First-principles data

| formula | space group | method | result |
|---|---|---|---|
| monoclinic La-Ni-Ag compound La₂NiAg₂ | C2/m, monoclinic | r2SCAN | elastic constant C11 75.6 GPa; elastic constant C12 48.8 GPa; elastic constant C13 50.0 GPa; elastic constant C22 80.4 GPa; elastic constant C23 50.3 GPa; elastic constant C33 84.2 GPa |
| tetragonal calcium gallium phosphide (Ca₄GaP) | P4/mmm, tetragonal | r2SCAN | elastic constant C11 65.0 GPa; elastic constant C12 34.3 GPa; elastic constant C13 12.2 GPa; elastic constant C33 81.4 GPa; elastic constant C44 16.9 GPa; elastic constant C66 37.9 GPa |
| monoclinic bismuth iron oxide (Bi₃FeO₇) | P2₁, monoclinic | r²SCAN+U | elastic constant C46 -3.7 GPa |
| Y5PSe5 | C2/m | r²SCAN+rVV10 | elastic constant C11 137 GPa; elastic constant C12 23.9 GPa; elastic constant C13 42.2 GPa; elastic constant C22 190 GPa; elastic constant C23 23.4 GPa; elastic constant C33 141 GPa |
| rhombohedral palladium phosphide (Pd₇P₃) | R-3, rhombohedral | r2SCAN | elastic constant C15 -1.4 GPa |
| LaIrSn2 | Cmcm | r2SCAN | elastic constant C44 25.7 GPa; elastic constant C55 80.7 GPa; elastic constant C66 29.1 GPa |
| C2H8CdCl3N | P21/c | r²SCAN+rVV10 | elastic constant C44 8.5 GPa; elastic constant C55 5.7 GPa; elastic constant C66 6.4 GPa; elastic constant C15 2.1 GPa; elastic constant C25 0.3 GPa; elastic constant C35 -6.0 GPa |
| hexagonal Zr-Pd-In compound Zr₃Pd₂In₃ | P-62m, hexagonal | r2SCAN | elastic constant C11 181 GPa; elastic constant C12 88.5 GPa; elastic constant C13 99.1 GPa; elastic constant C33 133 GPa; elastic constant C44 65.5 GPa |
| MnGaSn2S5 | Cmc21 | r²SCAN+rVV10 | elastic constant C44 17.9 GPa; elastic constant C55 21.5 GPa; elastic constant C66 21.1 GPa |
| orthorhombic Zn-Sn compound Zn₂Sn | Cmcm, orthorhombic | r2SCAN | elastic constant C44 32.3 GPa; elastic constant C55 40.2 GPa; elastic constant C66 19.4 GPa |
| triclinic C₈H₈AgF₃N₄O₃S | P-1, triclinic | r²SCAN+rVV10 | elastic constant C44 11.3 GPa; elastic constant C55 8.9 GPa; elastic constant C66 6.2 GPa; elastic constant C14 1.2 GPa; elastic constant C15 -0.2 GPa; elastic constant C16 1.3 GPa |
| triclinic C₁₀H₂₀O₂Si | P-1, triclinic | r²SCAN+rVV10 | elastic constant C44 12.0 GPa; elastic constant C55 4.4 GPa; elastic constant C66 5.1 GPa; elastic constant C14 -0.2 GPa; elastic constant C15 2.0 GPa; elastic constant C16 2.5 GPa |
| Zn4Be3Si3O12S | P-43n | r2SCAN | elastic constant C11 203 GPa; elastic constant C12 102 GPa; elastic constant C44 66.5 GPa |
| monoclinic Sr-Mg-Pt compound SrMg₃Pt | P2₁/m, monoclinic | r2SCAN | elastic constant C46 7.4 GPa |
| Cu3Au2Zn4 | C2/m | r2SCAN | elastic constant C11 189 GPa; elastic constant C12 130 GPa; elastic constant C13 101 GPa; elastic constant C22 155 GPa; elastic constant C23 128 GPa; elastic constant C33 172 GPa |
| Rh4Pt2Sn2B | I4/mmm | r2SCAN | elastic constant C11 317 GPa; elastic constant C12 153 GPa; elastic constant C13 173 GPa; elastic constant C33 320 GPa; elastic constant C44 63.5 GPa; elastic constant C66 71.0 GPa |